DFT results

Compound	Space group	System	Method	Volume [Å^3/atom]
GaPt5P	P4/mmm, no. 123	-4.5% uniaxial strain along [110]	rMS-RPBEl	14.6
NiTeSe	Pmn21, no. 31	-	SG4	19.3